Computed values

Calculations on the (1 0 0) facet of theta-aluminium oxide (17.2 Å thick film) with PBE+D3 (remark: doubtful: it includes the strain energy of another functional's geometry) yield a surface energy per unit area of 0.89 J m-2. In the lab, Al2O3 (phase not stated) shows a mean surface energy of 0.905 J/m² (polycrystal).
With r2SCAN meta-GGA, we obtain for the (1 0 1) facet of ditantalum silicide (I4/mcm) (9.7 Å thick film) (remark: doubtful: it includes the strain energy of another functional's geometry) a surface energy per unit area of 2.74 J m-2.
Calculations on the (1 0 0) facet of Ga$_{2}$Al$_{3}$P$_{3}$As$_{2}$ (Imm2) (5.9 Å thick film) with DFT (PBE) yield a surface energy per unit area of 0.80 J m-2.
Calculations on the (10-10) surface of WC (P63/mmc) (10.1 Å film) with DFT (PBEsol) (remark: doubtful: it includes the strain energy of another functional's geometry) yield a surface energy per unit area of 2.92 J m-2. In the lab, WC (P-6m2) shows a mean surface energy of 2.8 J/m².
With DFT-LDA, we obtain for the (11$\bar{2}$0) facet of HfTiC$_{2}$ (R$\bar{3}$m) (9.4 Å thick film) a surface energy per unit area of 4.00 J m-2.
Calculations on the (0 0 1) facet of α-cristobalite germanium oxide (P4$_{1}$2$_{1}$2) (9.0 Å thick film) with PET-MAD-S 1.6 (machine-learned potential) yield a surface energy per unit area of 1.66 J m-2.
With DFT (PBEsol), we obtain for the (10-10) surface of Na2ThF6 (P-62m) (20.7 Å film) a surface energy per unit area of 0.25 J m-2.
Calculations on the (11-20) surface of CrHf2CN2 (P3m1) (4.8 Å film) with DFT (PBEsol) yield a surface energy per unit area of 3.16 J m-2.
Calculations on the (0001) facet of β-silicon nitride (P6$_{3}$/m) (4.4 Å thick film) with DFT (PBEsol) yield a surface energy per unit area of 3.06 J m-2. As measured, Si3N4 (phase not stated) has a mean surface energy of 1.8 J/m² (powder, clean, not oxidised).
With revPBE, we obtain for the (10$\bar{1}$0) facet of MoGe (P6/mmm) (10.9 Å thick film) (remark: doubtful: it includes the strain energy of another functional's geometry) a surface energy per unit area of 1.55 J m-2.
With DFT (PBEsol), we obtain for the (0001) facet of SrCd$_{2}$As$_{2}$ (P$\bar{3}$m1) (22.0 Å thick film) a surface energy per unit area of 0.52 J m-2.
Calculations on the (0 1 0) facet of zirconium digermanide (Cmcm) (7.4 Å thick film) with PET-OMat-S (machine-learned potential) yield a surface energy per unit area of 1.15 J m-2.